Simulation summary

Calculations on ZrTiSn3Se10 (Cm, no. 8) with PET-OMAD-S (machine-learned potential) (remark: doubtful: it includes the strain energy of another functional's geometry) yield a mixing enthalpy with respect to C2/m Zr2Sn3Se10 and C2/m Ti2Sn3Se10 of 1.085 meV per atom.